* amorphous mixed oxide of indium, gallium and zinc in the atomic proportions 1:1:2, Zn atom (bonded to 4 O; 3.96 Å from the defect) at an O vacancy (charge 0; the missing O was bonded to 1 Ga and 3 Zn; nearest metals Ga at 1.4 Å, Zn at 1.7 Å, Zn at 1.7 Å, Zn at 2.3 Å and Zn at 3.3 Å): HSE06 on r²SCAN geometries (remark: such values missed their lab check; a learned potential made the glass) ⁶⁷Zn NQCC (C_Q) -21.9 MHz
* amorphous ternary oxide containing indium and zinc in a mole ratio of 1 to 5, Zn atom (bonded to 3 O and 1 H; to 4 O without the defect; 1.82 Å from the defect) at an O vacancy holding one H (charge -1; as H on metal; the missing O was bonded to 1 In and 3 Zn; nearest metals Zn at 1.8 Å, Zn at 2.0 Å, Zn at 2.2 Å, In at 2.7 Å and Zn at 3.0 Å): HSE06 on r²SCAN geometries (remark: such values missed their lab check; a learned potential made the glass; it may ionize in a larger cell; metals trap two of the electrons, and in HSE06 such forms are almost never as stable as charge +1; includes a lasting rearrangement of the glass) ⁶⁷Zn NQCC (C_Q) 24.7 MHz